Computed values

r²SCAN+rVV10 predicts that the reaction Zr(NMe2)* + F* + HNMe2(g) → Zr(NMe2)2* + HF(g) at a top Zr atom (originally bonded to 6 F; already out on the surface, 6.4 Å from its lattice site) on fluorinated monoclinic ZrO2(-111), with 18.0 F per nm² (in a rebuilt form of the surface, 1.33 nm² cell) (remark: not checked against measurements; includes a rearrangement of the surface; the surface has many rebuilt forms, and lower ones may exist; the surface is metastable, as it has a lower form) has a reaction energy of the ligand's uptake of 0.94 eV.